PET-OMat-S (machine-learned potential) gives NiRuW2 (#123) a VRH shear modulus G of 119.8 GPa, an aggregate Young's modulus Y (VRH) of 313.8 GPa, a second-order elastic constant C11 of 353.9 GPa, a second-order elastic constant C12 of 265.8 GPa, a second-order elastic constant C13 of 203.4 GPa and a second-order elastic constant C33 of 418.1 GPa. HSE06 gives Al2Si (#129) an electronic density of states near the Fermi level (within about 0.2 eV) of 0.354 states/eV per atom. r2SCAN gives LiNa3Cs2F6 (#5) an average electron effective mass of 0.53 mₑ. rVV10 predicts that BTe (#164) has a lowest optical phonon frequency at Γ (imaginary shown as negative) of 91.09 cm^-1.